Calculated properties

HSE06 + one-dimensional multiphonon theory run on InGaZnO4 (IGZO) [P2/m, no. 10], N–Li complex (N_O–Li_Zn), cation-ordered structure, O site coordinated by 2 Ga + 2 Zn, average distance 2.03 Å, total magnetic moment 1 μB for q = +3 and 2 μB for q = +2, metastable configuration for q = +3 (remark: it has rearranged away from the named sites; one charge is never the lowest (negative U); one charge would lose its carrier to a band; from an extrapolated curve; other routes probably dominate; such values missed their lab check badly, and real capture can be far faster) finished: electron trapping cross-section at room temperature, direct multiphonon mechanism, trap charge +3 before capture = 6.6e-20 cm², electron trapping cross-section at 150 K, direct multiphonon mechanism, trap charge +3 before capture = 3.8e-21 cm², electron trapping cross-section at 450 K, direct multiphonon mechanism, trap charge +3 before capture = 5.5e-19 cm², direct multiphonon rate coefficient for electron capture at room temperature into the defect with initial charge q = +3 = 1.5e-12 cm³/s, E_σ for electron capture near 300 K, initial charge state q = +3 = 0.13 eV
r2SCAN+rVV10 run on Cr adatom on single-layer 1T-HfS2 (remark: may depend on the cell and k-mesh) finished: minimum adatom–S distance at the TS of the lowest-barrier hop = 2.33 Å, z_TS − z_top(clean) for the lowest-barrier hop = 1.34 Å, Bader charge at the transition state for the most favourable hop = 0.90 e, adatom spin moment magnitude (Hirshfeld) at the lowest-barrier hopping saddle point = 4.40 μB
HSE06 run on interstitial O in the near-interface region of the Al2SiO5/GaN(0001) system, 1.3 Å into a-Al2SiO5, interface 2 = N-face (000-1) GaN in contact with Al2SiO5, 2 Al + 1 Si bonding in the +2 charge state, 3 Al bonding in the -2 charge state (remark: one site in one model; the defect moves or rebonds away from this site; this method missed its lab check) finished: isotropic N-14 hyperfine coupling constant of the atom with the largest spin density, charge state +2 = 19.0 MHz
RPBE run on a single Au adatom on Cu(111) under 3% of biaxial compression (remark: not checked against measurements) finished: surface migration energy by the hopping mechanism, easiest direction = 0.043 eV
harmonic transition-state theory on RPBE//rev-vdW-DF2 run on the reaction CH2CH2NCH2* → C2H4* + CH2N* on Al-terminated Ni2Al3(10-11) finished: log10 of the rate constant of the forward reaction in s⁻¹ at 200 °C = 4.6, log10 of the rate constant of the forward reaction in s⁻¹ at 300 °C = 6.3, log10 of the rate constant of the forward reaction in s⁻¹ at 400 °C = 7.4, log10 of the reverse rate constant in s⁻¹ at 300 °C, per site at unit coverages = -3.0
BEEF-vdW on rev-vdW-DF2 geometries run on unfunctionalized RuO2(110), ordered monolayer of the sulfonic acid C6H6O3S (R-SO3H → RSO3* + H*, R = phenyl, H* on a surface anion), Γ = 3.4 molecules nm⁻², 2/cell (remark: not checked against measurements; r2SCAN+rVV10's magnetism here may be an artefact) finished: φ (uncoated substrate) = 5.78 eV
HSE06 run on wurtzite zinc oxide, substitutional Ir on the Zn site, lowest-energy structure taken separately for each charge (remark: not checked against measurements) finished: relaxation volume in charge state +3 with the Fermi level at the valence band maximum = 17.9 Å³, relaxation volume in charge state +3 with the Fermi level at the conduction band minimum = 25.6 Å³, dE_f/dε_∥ ((001) biaxial strain, tension positive, charge state +3, E_F = E_VBM) = -258 meV/%, formation energy change per unit tensile strain under [100] uniaxial stress, q = +3, E_F at the valence band maximum = -73 meV/%
r2SCAN on r2SCAN+rVV10 geometries run on 2H-phase WSe2 (P63/mmc) with 4.17% V-for-W substitution (dopant concentration 6.7×10²⁰ cm⁻³), bulk layered compound, periodic impurities in the neutral charge state, lattice vectors from r2SCAN+rVV10 before doping, SOC off (remark: not checked against measurements) finished: ΔE_VBM (doped minus undoped, host cores aligned) = 0.083 eV, valence-band-edge spectral weight after doping = 96 %, vanadium character of the valence band edge = 8.3 %, conduction-band shift ΔE_c relative to the undoped crystal, aligned at the host cores = 0.033 eV, spectral weight P_Km(k) of the conduction band edge state = 99 %, V contribution to the conduction band minimum = 2.9 %
HSE06 run on polar orthorhombic (Pca21) HfO2 with Sr on 3.12% of the cation sites and W on 3.12% of the cation sites, stress-free, one quasi-random Hf30SrWO64 cell (remark: not checked against measurements) finished: unit-cell dimension a = 5.265 Å, b = 5.048 Å, lattice constant c = 5.079 Å
DD-r2SCAN run on baddeleyite (zirconia), substitutional Sr on the Zr site, total magnetic moment 0 μB for q = 0 and 1 μB for q = -1, metastable configuration at q = 0 (remark: a lower electronic state was found; one charge is never the lowest (negative U); such values missed their lab check) finished: reorganization energy in charge state 0, from the optimized geometry of charge state -1 = 2.25 eV, S (q = 0, from the q = -1 geometry) = 39, effective harmonic phonon energy of the q = 0 potential energy curve in the 0/-1 configuration coordinate diagram = 55 meV, effective harmonic phonon energy of the q = -1 potential energy curve in the 0/-1 configuration coordinate diagram = 37 meV
harmonic transition-state theory on RPBE//rev-vdW-DF2 run on the reaction HCHO* → HCO* + H* on Mo(110) precovered with 2.3 (EtCp) per nm², 1.75 nm² cell finished: log10 of the rate constant of the forward reaction in s⁻¹ at 200 °C = 8.5, log10 of the rate constant of the forward reaction in s⁻¹ at 300 °C = 9.3, log10 of the rate constant of the forward reaction in s⁻¹ at 400 °C = 9.9, log10 of the reverse rate constant in s⁻¹ at 300 °C, per site at unit coverages = 7.6
binary-encounter-Bethe (BEB) theory on G0W0 levels//ωB97X-D3(BJ) run on gaseous NiH(iPr-amd), name: (N,N'-diisopropylacetamidinato)hydridonickel (remark: not checked against measurements) finished: total electron ionization cross section at 8 eV = 0.0261 Å², total electron ionization cross section at 10 eV = 0.468 Å², total electron ionization cross section at 12 eV = 1.32 Å², total electron ionization cross section at 15 eV = 3.92 Å², total electron ionization cross section at 20 eV = 9.92 Å², total electron ionization cross section at 30 eV = 19.1 Å²
RPBE on rescaled r2SCAN geometries run on AlTiN2 [I41/amd, no. 141], I interstitial, most stable configuration, I chemical potential from HI (reactant) and H2 (product) (remark: not checked against measurements; the small cell strains the interstitial, raising its energy) finished: heat of solution without zero-point correction = 13.58 eV, dissolution energy with r2SCAN zero-point correction = 13.62 eV
RPBE//rev-vdW-DF2 run on the reaction Ru(acac)3* → Ru(acac)2* + acac* on Ru(0001) precovered with 12.6 Si per nm², 1.59 nm² cell, acac: acetylacetonate (remark: the surface itself rearranges; an adsorbed state may be short-lived; the layer has a lower arrangement that the search missed; the search may have missed a lower arrangement of the layer; the path may rise further; only an estimate, as no saddle converged; the reactant is unbound in this method, so this means little) finished: E_a from the adsorbed reactant = 1.71 eV
DD-PBE0 + transition-state theory with r2SCAN prefactors run on H interstitial in amorphous In-Zn-O (In:Zn = 1:2), independent structural model 2 with 156 atoms (remark: a learned potential made the glass; the activation energy is too high, to judge by measurements; corrected for the glass's own relaxation) finished: log D_0 (base 10, D_0 in cm²/s) from the Arrhenius relation D = D_0 exp(-E_a/kT), q = +1, 100 to 400 °C = -1.1
r2SCAN+rVV10 run on Pca2₁ Hf0.5Zr0.5O2:N (3.12% anion-site substitution, 1.56% of O sites vacant for charge compensation), (001) layer under equibiaxial strain of -2%, one Hf16Zr16O61N2 special quasi-random cell, domain-wall-free switching through Pbcm with oxygen displaced across the cation layers finished: V‡ per cation site = 32.61 Å³, calculated bandgap energy (at the transition state) = 3.31 eV
r2SCAN ΔSCF run on BN (boron nitride) [F-43m, no. 216], O–Mg complex (O_N–Mg_B), charge 0, atom: O with 3 B at 1.58 Å and 1 Mg at 1.81 Å, part of the defect (remark: such values missed their lab check) finished: O 1s core-level binding energy shift relative to substitutional O on the N site in charge state +1 = -0.94 eV, initial-state term of ΔE_B(O 1s) (reference: O on the N site, defect charge +1) = -1.42 eV, final-state contribution to the O 1s core-level shift relative to O on the N site in charge state +1 = 0.48 eV
LAK on r2SCAN geometries run on amorphous 4:1:1 indium-gallium-zinc oxide, O atom (bonded to 2 In and 1 Ga; 2.88 Å from the defect) at an O vacancy holding one H (charge +1; as H on metal; the missing O was bonded to 3 In and 1 Zn; nearest metals In at 2.2 Å, In at 2.3 Å, Zn at 2.5 Å, In at 2.6 Å and Ga at 3.3 Å) (remark: such values missed their lab check; a learned potential made the glass) finished: ¹⁷O QCC (C_Q) = 3.07 MHz
PBEsol on HSE06 geometries run on cubic diamond (carbon), Sn–Mg complex (Sn_C–Mg_C), charge +1, spin 1/2, about Cs symmetry, nucleus: C with 4 C at 1.52 to 1.55 Å, 4.76 Å from the atom with the most spin, mean of 2 alike finished: ¹³C isotropic hyperfine parameter a_iso = 4.94 MHz, dipolar part of the ¹³C hyperfine interaction, (A∥ − A_iso)/2 = 1.71 MHz, Voronoi spin population of the atom = 0.012 electrons
rev-vdW-DF2 run on reaction Al(acac)I* → Al(acac)* + I* on Al/Cu-terminated η2-CuAl(001) (axes b < c < a), acac: acetylacetonate finished: breaking Al-I bond distance at the TS = 3.22 Å, magnitude of the TS imaginary frequency with the slab atoms held fixed = 20 1/cm, Bader charge on the adsorbate in the transition state (net) = -1.72 e, ZPE correction to E_a,fwd = -0.02 eV
r2SCAN+rVV10 run on Pca2_1 HfO2 (111) slab in vacuum (5 cation layers), c as the polar axis, 4 O removed from each side per 45 Å² cell, 2 F added for every O removed (remark: not checked against measurements) finished: Δd_3,4/d_bulk (cation layers counted from the positive-polarization face) = 0.8 %, Δd_4,5/d_bulk (cation layers counted from the positive-polarization face) = 15.8 %
transition-state theory on r2SCAN+rVV10 with PBEsol's prefactor run on isolated Pd(ads) at step B (triangular microfacet) of Ti(0001) (remark: this method missed its lab check on barriers) finished: periphery-diffusion hopping rate per path along the foot of the step at 25 °C = 5.6e+10 s⁻¹
LAK on r2SCAN geometries run on a-In-Ga-O (cation ratio In:Ga = 1:2), O atom (bonded to 4 Ga; 2.71 Å from the defect) at an O vacancy (charge 0; the missing O was bonded to 1 In and 2 Ga; nearest metals Ga at 1.6 Å, In at 1.7 Å, Ga at 1.9 Å, Ga at 3.0 Å and Ga at 3.4 Å) (remark: such values missed their lab check; a learned potential made the glass; the sign means little, as η is near 1) finished: ¹⁷O QCC (C_Q) = 2.36 MHz
ωB97M-V/SMD//B3LYP-D4 run on Si(NHSiH3)2(NH2)-NHSiH3 cluster (model of silicon nitride) at the second transition state of aqueous Si-N cleavage by H3PO4 with H3O⁺, 3 further explicit waters, etchant at 1 mol/L, its parts already together, associative path; at this point: H transfer finished: Wiberg bond index of the Si–N bond to the leaving group = 0.63, IAO charge on the central Si atom = 1.71 e, net atomic charge of the leaving N from IAO population analysis = -1.08 e